First-principles data

| Compound | Space group | Case | Functional | Remark | Result |
|---|---|---|---|---|---|
| HCOOH* dissociation to HCOO* + H* on PF3/Ru(0001) with 2.9 PF3 species/nm² | - | simulation cell of 1.02 nm² in the surface plane | harmonic transition-state theory on RPBE//rev-vdW-DF2 | - | log10(k1/s⁻¹), forward step, T = 200 °C 10.0; log10(k1/s⁻¹), forward step, T = 300 °C 10.6; log10(k1/s⁻¹), forward step, T = 400 °C 11.0; 300 °C reverse rate constant per site at unit coverages, log10(k/s⁻¹) 3.8 |
| m-HfO2 | - | (Lu_Hf + Va_O) complex, charge state -1, at the O site coordinated by 4 Hf at 2.14–2.25 Å | r²SCAN | such values missed their lab check | O 1s binding energy shift from the defect-free crystal in the initial-state approximation, for one atom 3.2 Å from the defect centre (lower value of 2 site types at this distance) -0.45 eV; initial-state O 1s core-level binding energy shift relative to the pristine crystal for an atom 3.2 Å from the defect center (higher value of 2 inequivalent site types at that distance) -0.22 eV; oxygen 1s initial-state chemical shift in binding energy, referenced to the perfect lattice and averaged over the 2 atoms in the lower-valued of 2 distinct sets lying 3.3 Å from the centre of the defect -0.16 eV; initial-state O 1s core-level binding energy shift relative to the pristine crystal for an atom 3.3 Å from the defect center (higher value of 2 inequivalent site types at that distance) -0.08 eV; initial-state shift in O 1s core-electron binding energy (ΔCEBE) from its perfect-crystal value, for a single atom 3.6 Å from the defect center -0.13 eV |
| GaAlSb2 | P-4m2 | C_i, ordered alloy | HSE | a lower state may be missing; a charge may not be stable; this method missed its lab check | most positive thermodynamically stable charge state 1 e |
| (2×1)-reconstructed Ge(100) surface with each dimer atom capped by one H | - | C atom (in C2H6Al; bonded to 3 H and Al; one of 2 alike) of the adsorbed product of the step Ge-H* + AlMe3 → Ge-AlMe2* + CH4, 0.78 nm⁻² coverage | HSE06 ΔSCF on r2SCAN+rVV10 geometries | its lab check passed, but had no case like this; the product may have lower forms | C 1s BE (vs. E_vac of the adsorbate-free surface, one-point calibration to experiment) 288.55 eV |
| Ga7AlAs8 | F-43m | Ti_i, ordered alloy | DD-RSH-CAM | a lower state may be missing; spin-orbit coupling matters here, and is left out; less sure for a partly filled d or f shell; this method missed its lab check | ε(2+/+) − Ev 0.77 eV; Ec − ε(2+/+) 0.94 eV |
| SiO2 on strained Si0.5Ge0.5(001) lattice-matched in plane to Si | - | Si atom (bonded to 2 Si at 2.31 to 2.34 Å and 1 Ge at 2.44 Å; 0.0 Å from the defect's centre; 0.7 Å into the Si0.5Ge0.5 from the interface) at a Si dangling bond (backed by two Si and one Ge, a centre of the Pb family) (charge -1; 0.7 Å into the Si0.5Ge0.5 from the interface) in a stack | r2SCAN ΔSCF on HSE06 geometries | atoms' shifts narrowly missed their lab check; one small model of the interface; the alloy is an ordered stand-in; the frozen core made Si's shifts 12% too large in test molecules | Si 2p CLS vs. the mean BE in the defect-free Si0.5Ge0.5 interior -1.41 eV |
| Ga_As substitutional defect near the HfO2/GaAs(110) interface | - | 3.1 Å deep in GaAs, measured from interface 1 (upper (110) face of GaAs against HfO2), 4 Ga neighbours | HSE | one site in one model; a metastable level; this method missed its lab check; includes rebonding | defect transition level above the valence band of GaAs for charge -1 → -2, without lattice relaxation after the transition 0.98 eV; Franck-Condon relaxation energy in charge state -2 after the vertical transition from -1 0.40 eV; defect transition level above the valence band of GaAs for charge -2 → -1, without lattice relaxation after the transition 0.27 eV; Franck-Condon relaxation energy in charge state -1 after the vertical transition from -2 0.32 eV; configuration-coordinate difference ΔQ between the -1 and -2 charge states 4.9 amu^½ Å |
| bulk InSb (F-43m) in which 3.12% of the indium sites are occupied by yttrium (impurity density 4.5×10²⁰ cm⁻³) | - | ordered array of charge-neutral dopants, undoped lattice constants from r2SCAN+rVV10 | r²SCAN | not checked against measurements | mean linear strain ε_lin if the fixed-cell constraint were released 0.220 %; lattice strain Δa/a0 normalised by the number of dopant atoms per unit volume 4.87 Å3; computed bandgap shift caused solely by the dopants' lattice strain -0.040 eV |
| reaction IrCp(CO)2* + O* → Ir(cyclo[CCHCHCHCH])(CO)2* + OH* on Ir(100) | - | - | rev-vdW-DF2 | this method puts whole depositions too far uphill; an adsorbate's ring lies on the surface, and has nearly left its metal | ΔrE for separately adsorbed species -0.62 eV |
| beta-Ga2O3 | C2/m | Al on Ga's site next to Li on Ga's site, charge -1, spin 1/2, on the Ga site with 4 O at a mean 1.84 Å and the Ga site with 6 O at a mean 2.00 Å, about C1 symmetry, nucleus: Al with 6 O at 1.78 to 2.05 Å, part of the defect, 4.31 Å from the atom with the most spin | PBEsol on HSE06 geometries | the isotropic part lacks core polarization | isotropic hyperfine parameter a for ²⁷Al -3.94 MHz; axial part b of the aluminum-27 hyperfine interaction (A∥ = A_iso + 2b) 0.35 MHz |
| the gas-phase reaction Mo(cyclo[CH2CHCHCHCHCHCH])(CO)2 + Si(NH2)(OSiH3)3 → MoH(NHSi(OSiH3)3)(cyclo[CH2CHCHCHCHCHCH])(CO)2 | - | second reactant: a molecular model of an amino group on oxide; surface modeled: silicon oxynitride | ωB97X-D3(BJ) | a species has a lower, rearranged form; the path may end in a higher isomer of the product | r(H···N) in the product (cleaved bond) 3.58 angstrom; H–N Mayer bond order in the product (broken bond) 0.00; r(Mo–H) for the bond formed in the product 1.69 angstrom; Mayer bond order of the product's new molybdenum–hydrogen bond 0.80; r(Mo–N) for the bond formed in the product 2.14 angstrom; Mayer bond order of the product's new molybdenum–nitrogen bond 0.68 |
| α-cristobalite SiO2(101) surface with 4.9 single silanol groups per nm² | - | band of the bend of OH bonded to Si (mixed with the Si-O stretch of OH bonded to Si; one mode per cell) at the reacting site before the step O-HfCl3* + MeOH → O-HfCl2(OMe)* + HCl (earlier: HfCl4 binds at O-H and loses Cl as HCl), lateral cell size 1.6 nm² | rev-vdW-DF2 | such values missed their lab check in r2SCAN+rVV10 | wave number (harmonic) 895 cm-1 |
| hexagonal La2O3(0001) + 7.5 HF/nm² (adsorbed on the bare surface) | - | lateral cell area of 1.20 nm² | r2SCAN+rVV10 | a rebuilt layer, which a real surface needn't reach | average Bader charge on added H atoms coordinated to 1 O 0.53 e; mean H-O bond distance for added H coordinated to 1 O 0.961 angstrom |
| inverse spinel Zn2SnO4 | P4_122 | Cu_Sn | HSE | this charge state isn't settled | nearest-neighbour Cu–O distance, charge state +1 1.98 angstrom; Cu off-site displacement, q = +1 0.11 angstrom; nearest-neighbour Cu–O distance, charge state 0 1.91 angstrom; Cu off-site displacement, q = 0 0.07 angstrom; nearest-neighbour Cu–O distance, charge state -1 1.97 angstrom; Cu off-site displacement, q = -1 0.02 angstrom |
| InAs | F-43m | under (001)[100] shear, all other stress components relaxed | RPBE | the same calculation in r2SCAN missed its lab check | theoretical strength in shear τth (first local maximum of the Cauchy stress) 7.14 GPa |
| amorphous Ga-Zn mixed oxide with a molar Ga-to-Zn ratio of 2:1 | - | O atom (bonded to 2 Ga and 1 Zn at 1.84 to 1.96 Å), defect-free quenched configuration #4 | HSE06 on r2SCAN geometries | such values missed their lab check; a learned potential made the glass | oxygen-17 quadrupolar coupling C_Q 6.42 MHz |
| amorphous In-Ga-Zn oxide (In:Ga:Zn = 4:1:1) | - | H on metal at an O vacancy holding one H (charge -1; with two electrons trapped on metals) | r²SCAN | such values missed their lab check, which had only other elements; a learned potential made the glass; most sites may ionize in a larger cell; some sites aren't minima in HSE06; some sites include a lasting rearrangement of the glass; most sites are probably less stable than at charge +1 | ⟨abs(C_Q)⟩ of ²H over 4 sites bonded to 3 In 0.040 MHz; average absolute quadrupolar coupling constant C_Q of H-2, 3 sites bonded to 1 In and 1 Ga 0.080 MHz; average absolute quadrupolar coupling constant C_Q of H-2, 4 sites bonded to 1 In and 1 Zn 0.066 MHz |
| a shorted capacitor of wurtzite Al0.67Sc0.33N (0001) between Pt(111) electrodes | - | 8 cation planes thick, ordered alloy with zigzag chains of the rarer cation, fcc Pt strained to fit the film, abrupt single-domain model, with 1 N removed and 1 O added for each outermost cation at its top interface, polarized away from the top interface | PBEsol on r2SCAN+rVV10 geometries | not checked against measurements | E⊥ in the film (normal to the film plane, negative if opposing P) 2.0 MV/cm |
| (2×1)-reconstructed bare diamond(100) surface with unbuckled dimers | - | surface C atom (bonded to 3 C, and to Hf of the adsorbate; 0.2 Å above the adsorbate-free surface's top heavy atom) beside intact adsorbed HfCl4, 0.99 nm⁻² coverage | PBEsol ΔSCF on r2SCAN+rVV10 geometries | its lab check passed, but had no case like this; a lower magnetic state wasn't used | C 1s BE (vs. E_vac of the adsorbate-free surface, one-point calibration to experiment) 289.63 eV; XPS chemical shift of C 1s from the substrate component -1.43 eV |
| Ga3AlP4 | P-43m | Li_i, ordered alloy | r²SCAN | - | Bader charge on Li for defect charge state q = +1 0.86 e |
| gas-phase dissociation MgCpCl → MgCl + Cp | - | - | ωB97M-V//ωB97X-D3(BJ) | not checked against measurements | bond cleavage energy at 0 K 3.64 eV |
| H interstitial near the m-ZrO2(001)/a-SiO2 interface | - | in a-SiO2, 0.7 Å from interface 1, bonded to 1 O when q = +1 and to 1 Si when q = -1, EF − E_VBM(m-ZrO2) = 0, H2 molecular reference | HSE | one site in one model; its depth differs with its charge; not checked against measurements | defect formation energy E_f for q = +1 -3.99 eV |
| zinc-blende SiGe | - | Co_i, an ordered alloy, charge 0, spin 3/2, about Td symmetry, nucleus: Si with 4 Ge at 2.40 Å, 7.21 Å from the atom with the most spin, mean of 4 alike | r2SCAN on HSE06 geometries | the isotropic part lacks core polarization | ²⁹Si Fermi contact term -3.17 MHz; anisotropic ²⁹Si hyperfine constant b (A∥ = a + 2b) -0.06 MHz |
| tetragonal PbTiO3 | P4mm | Mn_Pb | HSE | - | nearest-neighbour Mn–O distance, charge state +1 1.86 angstrom; Mn off-site displacement, q = +1 1.19 angstrom; nearest-neighbour Mn–O distance, charge state 0 2.14 angstrom; Mn off-site displacement, q = 0 0.54 angstrom; nearest-neighbour Mn–O distance, charge state -1 2.11 angstrom; Mn off-site displacement, q = -1 0.60 angstrom |